First-principles data

compound & symmetry & system & observed & functional & remark & result \\
\hline
Ti$_4$Al$_2$O$_{11}$ & P$\bar{1}$ & - & - & HSE06+D3(BJ) & - & heat of formation -3.00 eV atom⁻¹ \\
ZrSHCl & R3m & - & - & HSE06+D3(BJ) & - & average volume per atom 16.1 Å³ per atom \\
RbMgAs & P4/nmm & on the lattice of RbMgP & - & PBEsol & - & calculated band-gap energy 1.34 eV \\
AlGa$_4$ScP$_6$ & P3m1 & - & - & DD-RSH-CAM & - & calculated smallest direct gap 2.601 eV \\
Hf$_3$S$_4$Se$_2$ & P31m & - & - & LDA & - & average volume per atom 21.6 Å³ per atom \\
ordered Ti$_{1.5}$Zr$_{1.5}$Au & R32 & in the unit cell of Ti$_3$Nb$_3$Au$_2$ & - & HISS & - & density of states within about 0.2 eV of the Fermi energy 0.511 states/eV per atom \\
CsAlS2 & Ama2 & - & - & rev-vdW-DF2 & - & heat of formation -1.47 eV atom⁻¹ \\
LaCrSi2 & Cmcm & - & - & SevenNet-0 (machine-learned potential) & not the ground state; without LO-TO splitting & top zone-centre optical mode 312 cm-1 \\
Au$_2$PtBa$_3$P$_3$ & R32 & - & - & r2SCAN & without LO-TO splitting & top zone-centre optical mode 297 cm-1 \\
AlPdCuZr & F$\bar{4}$3m & in the unit cell of ZrIrPdAl & - & r2SCAN & - & calculated band-gap energy 0.00 eV \\
α-cristobalite SiO$_2$ & P4$_1$2$_1$2 & (001) plane strained biaxially by +1% & unstrained SiO2 (phase not stated): band gap 9.0 eV (300 K) & DD-RSH-CAM & - & calculated band-gap energy 10.81 eV \\
B2NP & P-4m2 & at 6 GPa & - & PBEsol & - & wavenumber of the lowest-lying optical phonon at the Brillouin zone centre (negative if imaginary) 255.8 cm-1; orientation-averaged phonon thermal conductivity at 300 K 123.7 W m-1 K-1; κ$_L$ perpendicular to c at 300 K 134.4 W m-1 K-1; κ$_L$ along the c axis at 300 K 102.5 W m-1 K-1; κ$_l$,avg (300 K, no isotope scattering) 132.1 W m-1 K-1 \\
InCu$_4$Ca & F$\bar{4}$3m & uniaxially strained by +1.5% along [001], zero transverse strain & - & r2SCAN & - & average nearest-neighbor distance 2.672 Å; smallest first-neighbour distance of copper 2.517 Å; d$_{max}$ from Cu to its first coordination shell 2.571 Å \\
AlGaBP$_3$ & P3m1 & - & - & PBEsol & - & average volume per atom 17.3 Å³ per atom \\
RhKCs$_2$Cl$_6$ & Fm$\bar{3}$m & - & - & TASK & - & calculated smallest direct gap 2.236 eV \\
Ga$_2$Tl$_2$S$_3$Te & P3m1 & under 2 GPa & - & HSE06+D3(BJ) & - & calculated smallest direct gap 0.742 eV \\